- hydroxylated monoclinic HfO2(001), with 7.6 bridging OH per nm², one impact of a neutral 25 eV Ar atom, incident along the normal, aimed at a point 0.1 Å from the highest Hf atom, on a line that passes 1.83 Å from O at the top and 1.78 Å from O 0.3 Å below the top, slab at 0 K: r2SCAN molecular dynamics (remark: one trajectory, not a mean) kinetic energy of the atoms that stay (at the run's end, after 137 fs) 4.70 eV, gain in potential energy (at the run's end, after 137 fs) 8.20 eV, energy carried off by the damping that stands for the surrounding solid (at the run's end, after 137 fs) 0.20 eV
- clean Si(100) surface with the p(2×2) buckled-dimer reconstruction, one impact of a neutral 25 eV Ar atom, incident at 75° from the normal, on a line that passes 0.90 Å from Si at the top and 1.96 Å from Si 0.7 Å below the top, slab at 0 K: r2SCAN molecular dynamics (remark: one trajectory, not a mean) kinetic energy of the atoms that stay (at the run's end, after 218 fs) 1.75 eV, gain in potential energy (at the run's end, after 218 fs) 2.60 eV, energy carried off by the damping that stands for the surrounding solid (at the run's end, after 218 fs) 0.72 eV
- α-cristobalite SiO2(101) with 4.9 OCH3 per nm², one impact of a neutral 50 eV Ar atom, incident along the normal, on a line that passes 2.00 Å from H 1.9 Å above the top and 1.51 Å from H 0.6 Å above the top, slab at 0 K: r2SCAN molecular dynamics (remark: the slab is thin for this impact; one trajectory, not a mean) kinetic energy of the atoms that stay (at the run's end, after 279 fs) 5.50 eV, gain in potential energy (at the run's end, after 279 fs) 8.56 eV, energy carried off by the damping that stands for the surrounding solid (at the run's end, after 279 fs) 36.04 eV
- bare amorphous InGaZnO4, one impact of a neutral 25 eV H atom, incident along the normal, aimed at a point 0.1 Å from the highest In atom, on a line that passes 1.69 Å from O at the top and 0.10 Å from In 1.2 Å below the top, slab at 0 K: r2SCAN molecular dynamics (remark: the pseudopotentials make the closest collision's repulsion too high; one trajectory, not a mean; a learned potential made the glass) kinetic energy of the atoms that stay (at the run's end, after 70 fs) 0.35 eV, gain in potential energy (at the run's end, after 70 fs) 0.52 eV, energy carried off by the damping that stands for the surrounding solid (at the run's end, after 70 fs) 0.00 eV
- free sheet of graphene, one impact of a neutral 25 eV Ar atom, incident along the normal, aimed at a point 0.1 Å from the middle of the widest gap between the top atoms, on a line that passes 1.32 Å from C at the top and 1.36 Å from C at the top, slab at 0 K: r2SCAN molecular dynamics (remark: one trajectory, not a mean) kinetic energy of the atoms that stay (at the run's end, after 147 fs) 12.36 eV, gain in potential energy (at the run's end, after 147 fs) 9.31 eV, energy carried off by the damping that stands for the surrounding solid (at the run's end, after 147 fs) 1.62 eV
- bare W(110) surface, one impact of a neutral 50 eV Ar atom, impact at 55° to the surface normal on a slab at 0 K, incoming line at perpendicular distances of 1.26 and 1.01 Å from two uppermost W atoms: r2SCAN molecular dynamics (remark: one trajectory, not a mean) kinetic energy of the atoms that stay (at the run's end, after 169 fs) 3.96 eV, gain in potential energy (at the run's end, after 169 fs) 4.79 eV, energy carried off by the damping that stands for the surrounding solid (at the run's end, after 169 fs) 2.28 eV